{"formula": "AlN", "sg": "P6_3mc", "case": "(10-11) face, wurtzite structure, 18.9 Å slab, relaxed in the 1×1 cell, cut between atomic planes 0.39 Å apart, with Al outermost on both sides, on one of the slab's two faces, for the outermost Al atom", "xc": "r²SCAN", "remark": "may depend on the slab's thickness", "minimum Al–N separation (smallest of its 2 different values) [Å]": 1.784, "distance from aluminum to the closest nitrogen atom (greater of 2 distinct values) [Å]": 1.863, "μ_min of 2 distinct atomic magnetic moments [μB]": 0.01, "local magnetic moment, greater of 2 distinct values [μB]": 0.09}